Calculations on the band of the antisymmetric Si-C stretch of CH3 bonded to Si (mixed with the skeletal bend at Si bonded to two C, Cl and O; one mode per cell) at the reacting site after the step O-H* + SiMe3Cl → O-SiMe2Cl* + CH4 on a-SiO2 surface at a coverage of 4.1 OH/nm² (1.5 nm² per periodic cell) with rev-vdW-DF2 (remark: one small patch, and a learned potential made the glass; the product may have lower forms) yield a mean length of the stretching bonds of 1.853 Å.